Computed values

formula; space group; system; theory; theoretical band-gap energy [eV]
Ba2SrGa(110) slab; P4/mmm; 8.7 Å thin film; HSE; 0.00
Fr2NbSeBr5(100) slab; I4mm; 11.3 Å thin film; HSE; 2.40
TlSbF6; C2/m; (100) surface, 3.8 Å film; HSE; 6.04
HfCoAl(10-10) slab; P-62m; 5.9 Å thin film; GGA-PBEsol; 0.00
Zr2N2O(001) slab; C2/m; 12.2 Å thin film; DFT-LDA; 1.90
BaRuIrAs2; -; thin (100)-oriented layer, ~8 Å thick; HSE; 0.00
K2Mg2Si2O7(10-10) slab; P-31m; 4.4 Å thin film; r²SCAN; 3.54
Hf2SnGeO8; I-4m2; -; DSH; 6.21
CoSn8(10-10) slab; P-62m; 20.8 Å thin film; vdW-DF3-opt1; 0.00
NbW8(100) slab; I4/mmm; 9.5 Å thin film; r²SCAN; 0.00
Ag2HfCl6; P-31m; free-standing 2D crystal, 4 ML; mTASK; 3.75
YPdAs; -; thin (100)-oriented layer, approximately 14 Å thick, indexed in the unit cell of the ordered structure; HSE; 0.00
In2Al3GaTe5Se; Cm; -; HSE06+D3; 2.06
Ti6WIr5(010) slab; Cmmm; 6.4 Å thin film; HSE; 0.00
Cd4Se2STe; Cm; -; r²SCAN; 0.78
Sr2SnS3; C2/c; -; optB88-vdW; 2.11
CoPt2Ni; R-3m; (11-20) surface, 8.0 Å film; HISS; 0.00
Sr2Ca2Zn3; R-3m; -; optPBE-vdW; 0.00
W5Mo4(101) slab; I4/mmm; 11.9 Å thin film; r2SCAN+SOC; 0.00
Hf2Ni2AlSb; I-42d; -; DSH; 0.33
TiAu4(101) slab; I4/m; 13.5 Å thin film; GGA-PBEsol; 0.00
SrCo2Ga2; P4/nmm; -; optB88-vdW; 0.00
BaNiGe(101) slab; P4/nmm; 11.3 Å thin film; GGA-PBEsol; 0.00
MgSc2Sn2; P4/mbm; -; LAK; 0.00